DFT results

B3LYP-D4/C-PCM run on the first transition state in the aqueous cleavage of the Si-O bond of Si(OH)F2-OSiH3 (a cluster model of SiO2) by water (helped by acetic acid), 3 further explicit waters, etchant at 1 mol/L, associative path; at this point: Si-O forms finished: Si-O distance (bond to the leaving group) = 1.616 Å, magnitude of the imaginary frequency = 165 cm-1, Si-O distance (forming bond) = 2.274 Å, angle between the forming bond and the bond to the leaving group = 83 degrees
B3LYP-D4/C-PCM run on second transition state in the aqueous cleavage of the Si-O bond of Si(OH)2-O in the ring Si(OH)2O(SiH2O) (a cluster model of strained SiO2) by HF, 3 further explicit waters, etchant at 1 mol/L, associative path; at this point: Si-O breaks and H transfer finished: Si-O distance (bond to the leaving group) = 2.014 Å, magnitude of the imaginary frequency = 347 cm-1
B3LYP-D4/C-PCM run on initial intermediate in aqueous-phase Si–O bond breaking by H2F3⁻ in the Si(OSiH3)F2–OSiH3 cluster model of SiO2, 3 further explicit waters, etchant at 1 mol/L, associative path; at this point: adduct finished: Si-O distance (bond to the leaving group) = 1.671 Å
B3LYP-D4/C-PCM run on the first transition state in the aqueous cleavage of the Si-O bond of Si(OH)3-OB(OH)3⁻ (a cluster model of borosilicate glass) by HF2⁻, 3 further explicit waters, etchant at 1 mol/L, associative path; at this point: Si-F forms (remark: continuum solvation is poor at so high a charge) finished: Si-O distance (bond to the leaving group) = 1.631 Å, magnitude of the imaginary frequency = 186 cm-1, Si-F distance (forming bond) = 2.177 Å, angle between the forming bond and the bond to the leaving group = 83 degrees
B3LYP-D4/C-PCM run on first intermediate in the aqueous cleavage of the Si-O bond of SiF3-OGe(OH)3 (a cluster model of SiGe's oxide) by acid hydrolysis with H3O⁺, 3 further explicit waters, etchant at 1 mol/L, associative path; at this point: adduct finished: Si-O distance (bond to the leaving group) = 1.633 Å
B3LYP-D4/C-PCM run on third transition state in the aqueous cleavage of the Si-O bond of Si(OSi(OH)3)F2-OSi(OH)3 (a cluster model of SiO2) by F⁻, 3 further explicit waters, etchant at 1 mol/L, associative path; at this point: 2 H transfers finished: Si-O distance (bond to the leaving group) = 1.800 Å, magnitude of the imaginary frequency = 641 cm-1
B3LYP-D4/C-PCM run on the third transition state in the aqueous cleavage of the Si-O bond of Si(OH)2-O in the ring Si(OH)2O(SiH2O)2 (a cluster model of strained SiO2) by water (helped by H3PO4), 3 further explicit waters, etchant at 1 mol/L, associative path; at this point: Si-O breaks and H transfer finished: Si-O distance (bond to the leaving group) = 1.963 Å, magnitude of the imaginary frequency = 592 cm-1
B3LYP-D4/C-PCM run on intermediate in the aqueous cleavage of the Si-O bond of Si(OSiH3)2(OH)-OSiH3 (a cluster model of SiO2) by water (helped by HF), 3 further explicit waters, etchant at 1 mol/L, associative path; at this point: adduct finished: Si-O distance (bond to the leaving group) = 1.653 Å
B3LYP-D4/C-PCM run on third transition state in the aqueous cleavage of the Si-O bond of SiF2-O in the ring SiF2O(SiH2O)2 (a cluster model of strained SiO2) by HF2⁻, 3 further explicit waters, etchant at 1 mol/L, associative path; at this point: 2 H transfers finished: Si-O distance (bond to the leaving group) = 1.893 Å, magnitude of the imaginary frequency = 540 cm-1
ωB97X-D3(BJ) run on transition state of the gas-phase reaction CH3CH2OH + Si(OH)3(Si(OH)3) → SiH(OH)3 + Si(OH)3(OCH2CH3), singlet path; second reactant: a molecular model of an oxygen vacancy, which is an Si-Si bond; surface modeled: silica finished: Si-O distance (forming bond) = 1.82 Å, Si-O Mayer bond order (forming bond) = 0.67
ωB97X-D3(BJ) run on the gas-phase protolysis SiCl(CH3)3 + HCOOH → SiCl(CH3)2(OCHO) + CH4 finished: Si-O distance (new bond in the first product) = 1.70 Å, Si-O Mayer bond order (new bond in the first product) = 1.03, Hirshfeld charge on the Si in the first product = 0.44 e, H-C distance (new bond in the second product) = 1.10 Å, H-C Mayer bond order (new bond in the second product) = 1.00
B3LYP-D4/C-PCM run on first transition state in the aqueous cleavage of the Si-O bond of Si(OSi(OH)3)2(OH)-OSi(OH)3 (a cluster model of SiO2) by HF, 3 further explicit waters, etchant at 1 mol/L, associative path; at this point: Si-F forms and H transfer finished: Si-O distance (bond to the leaving group) = 1.639 Å, magnitude of the imaginary frequency = 182 cm-1, Si-F distance (forming bond) = 2.171 Å, angle between the forming bond and the bond to the leaving group = 83 degrees
B3LYP-D4/C-PCM run on the fifth transition state in the aqueous cleavage of the Si-O bond of SiF3-OB(OH)3⁻ (a cluster model of borosilicate glass) by HF, 3 further explicit waters, etchant at 1 mol/L, associative path; at this point: Si-O breaks finished: Si-O distance (bond to the leaving group) = 2.819 Å, magnitude of the imaginary frequency = 53 cm-1
B3LYP-D4/C-PCM run on third transition state in the aqueous cleavage of the Si-O bond of Si(CH3)(OH)2-OSiH3 (a cluster model of a low-k organosilicate) by two HF, 3 further explicit waters, etchant at 1 mol/L, its parts already together, associative path; at this point: Si-O breaks finished: Si-O distance (bond to the leaving group) = 2.319 Å, magnitude of the imaginary frequency = 114 cm-1
B3LYP-D4/C-PCM run on second transition state in the aqueous cleavage of the Si-O bond of Si(OH)3-OAl(OH)2(H2O) (a cluster model of a silicate of Al) by acid hydrolysis with H3O⁺, 3 further explicit waters, etchant at 1 mol/L, associative path; at this point: H transfer finished: Si-O distance (bond to the leaving group) = 1.865 Å, magnitude of the imaginary frequency = 304 cm-1
ωB97X-D3(BJ) run on gas-phase reaction Si(CH3)3(N(CH3)2) + C6H5OH → Si(CH3)3(OC6H5) + HN(CH3)2, second reactant: a molecular model of a phenolic hydroxyl; surface modeled: an oxidised carbon mask, or a resist finished: Si-O distance (new bond in the first product) = 1.67 Å, Si-O Mayer bond order (new bond in the first product) = 1.07, Hirshfeld charge on the Si in the first product = 0.44 e, H-N distance (new bond in the second product) = 1.01 Å, H-N Mayer bond order (new bond in the second product) = 0.98